Q: What does transition-state theory on optB88-vdW//r²SCAN+rVV10 give for the reaction N-H* + HfCl4 → N-HfCl3* + HCl at a full inhibitor layer of dichlorodimethylsilane (bound by SiMe2Cl2 + H* → SiC2H6Cl* + HCl; 2.6 per nm²), less one molecule per cell, on amorphous Si3N4 with 4.3×10¹⁴ cm⁻² NH2 and 4.3×10¹⁴ cm⁻² NH (in-plane cell area 1.16 nm², pressure of the gas 10 Pa) (remark: not checked against measurements; from a constrained structure, not a true saddle; its edge-sharing tetrahedra may be unusually reactive; one patch of a glass that a learned potential made; the products lie above the transition state; the slab has a lower form; with estimated vibrations)?
A: The Arrhenius activation energy Ea with the adsorbed state as initial state, T = 250 °C is 1.09 eV, the lg(k/s⁻¹) for the reaction starting from the adsorbed state, 250 °C is 2.6 and the log10 γ (γ = reaction probability per collision) at 250 °C is -1.4.